Calculated properties

monoclinic HfO2 in P21/c, N on O's site next to interstitial H, in its lowest form at each charge / DD-r²SCAN (remark: not checked against measurements) / min eig(P$_{ij}$), elastic dipole tensor, q = +2, E$_F$ − E$_{VBM}$ = 0 (positive for expansion) -0.9 eV / intermediate principal value of the elastic dipole tensor (positive = expansive) for charge state +2, Fermi level at the VBM 5.5 eV / most positive principal value of the elastic dipole tensor for charge state +2, Fermi level pinned at the VBM (positive for an expansive defect) 9.5 eV